First-principles data

Calculations on TaIrPtNi [No. 47] with PBEsol (remark: without LO-TO splitting) yield a maximum zone-center phonon frequency (no LO-TO splitting) of 206 cm-1.
With PBEsol, we obtain for CdPbP2 [No. 122] a formation energy of 0.1 eV atom⁻¹.
With MACE-MPA-0 (machine-learned potential), we obtain for LaYInAl [No. 216] an average volume per atom of 27 Å^3/atom.
With PBEsol, we obtain for Cs2Pt3Te4 [Fmmm] a speed of sound (shear waves, polycrystal) of 0.964 km s⁻¹ and a Debye temperature from elastic constants of 100.3 K.
Calculations on BaNiZnBr6 [No. 149] with r2SCAN yield an average volume per atom of 31 Å^3/atom.
With HSE06, we obtain for FeSi2 [No. 225] (+1.2% equibiaxial strain in (001)) a density of states within about 0.2 eV of the Fermi energy of 0.666 states/eV per atom, an average v_F of 5.432 10⁵ m/s, an energy difference ΔE with respect to the unstrained lattice of 1.950 meV per atom and an average in-plane normal stress (+ tensile, − compressive) of 1.709 GPa.
Calculations on Pt2AgB [No. 164] with LDA yield an average volume per atom of 14 Å^3/atom.
With MACE-MPA-0 (machine-learned potential), we obtain for La2AlGaO6 [No. 148] (remark: doubtful: the cell is unstable against strain in DFT) a K_0 of 180 GPa.
With WC, we obtain for Mn2Ge [No. 194] (+1% equibiaxial strain in (0001)) a density of states within about 0.2 eV of the Fermi energy of 0.926 states/eV per atom, an electron spin polarization in an energy window around E_F of -27.49 % and a max. atomic spin moment m_s of 2.673 μ_B.
When SrO (Fm-3m) is measured, the refractive index is 1.88 (rock-salt, at 535 nm). Calculations on rock-salt SrO [No. 225] with HSE06+BSE yield a 589 nm refractive index with excitonic contributions included of 2.050.
Experiment gives unstrained CdSe (zincblende, F-43m) a density of 5.67 g/cm³. With r2SCAN, we obtain for zinc-blende CdSe [No. 216] (+1.2% equibiaxial strain in (110)) a crystal density of 5.431 g/cm^3, a mean NN distance of 2.666 Å, a minimum first-shell distance around Se of 2.666 Å, a longest center-to-vertex distance in the Se coordination polyhedron of 2.673 Å and a strain component in the direction normal to (110) of -1.189 %.
Calculations on NaYAs2O7 [C2] with HSE06 yield a computed bandgap energy of 5.8 eV.